α-cristobalite SiO2(101) with 4.9 single silanols per nm², band of the O-H stretch of hydrogen-bonded OH bonded to Si and Zr (one mode per cell) at the reacting site after the step O-SiMe3* + ZrCl4 → O-ZrCl3* + SiMe3Cl (earlier: SiMe3(NMe2) binds at O-H and loses NMe2 as HNMe2), 1.6 nm² cell by r²SCAN+rVV10 (remark: not checked against measurements; the product may have lower forms) → infrared band strength per cell for out-of-plane polarisation 0.0 km/mol
an O vacancy with 2 N in place of 2 O beside it near the interface of amorphous HfO2 on amorphous SiO2, 1.2 Å into the amorphous HfO2 from interface 1 by HSE06 hybrid DFT (remark: one site in one model; this method missed its lab check) → 14N isotropic hyperfine interaction at the main spin-bearing atom, charge state +1 22.5 MHz
monoclinic Ga2O3, point defect Rh_Ga, charge +1, spin 1/2, on the Ga site with 6 O at a mean 2.00 Å, about Cs symmetry, nucleus: O with 2 Ga at 1.86 to 1.98 Å and 1 Rh at 1.97 Å, 1.97 Å from the atom with the most spin, mean of 2 alike by DD-PBE0 on HSE06 geometries → ¹⁷O isotropic hyperfine coupling constant -5.96 MHz, ¹⁷O dipolar hyperfine coupling T (A∥ = a_iso + 2T) -8.09 MHz, ¹⁷O quadrupolar coupling constant CQ 6.06 MHz, site spin magnetisation (Voronoi-cell integration) 0.036 electrons
uncovered (110) face of tungsten, band of the in-plane vibration of H bonded to three W (the lower in wavenumber of 2 such; 2 modes per cell) at the reacting site after the step aniline → NHPh* + H* (aniline dissociates at a bond to H), 1.1 nm² cell by rev-vdW-DF2 (remark: such values missed their lab check in r2SCAN+rVV10; the product may have lower forms) → intensity-weighted mean harmonic frequency 545 1/cm
Al1 N1, V_Al-Hf_Al complex, charge -1, spin 1/2, about C1 symmetry, nucleus: N with 4 Al at 1.88 to 1.90 Å, 2.89 Å from the atom with the most spin by r²SCAN on HSE06 geometries (remark: in a test radical the isotropic part was over 25% off the all-electron value) → ¹⁴N isotropic hyperfine coupling constant 4.76 MHz, dipolar hyperfine coupling T of ¹⁴N (A∥ = A_iso + 2T) 2.07 MHz
breakdown of CC(O)O already adsorbed on iridium (100) into CO2* and adsorbed C by rev-vdW-DF2 → C···C distance in the TS, breaking bond 2.05 angstrom, ν_imag of the transition state (magnitude, slab frozen) 482 1/cm, Q_ads^TS (Bader, net) -0.74 e, ZPE correction to Ea,fwd -0.06 eV
elementary step SiH2I2* → SiHI2* + H* on TaSi2(10-12) (Si termination) with CH3 pre-adsorbed at 7.9 per nm², 1.53 nm² cell by rev-vdW-DF2 (remark: this method missed its lab check on clean surfaces' barriers; the surface itself rearranges; an adsorbed state may be short-lived; it may split as it lands; the layer has a lower arrangement that the search missed; the saddle is mainly another motion than the bond's breaking) → activation energy from the adsorbed reactant 0.67 eV
bare Mo(110), band of the symmetric Mo-C stretch of CH bonded to two C and two Mo (mixed with the Mo-C stretch of CH bonded to two C and Mo; skeletal bend at CH bonded to two C and two Mo; one mode per cell) at the reacting site before the step C5H5* → C5H4* + H* (earlier: Cp is adsorbed alone), 1.1 nm² cell by DFT (PBEsol) → ⟨d⟩ of the stretching bonds 2.341 angstrom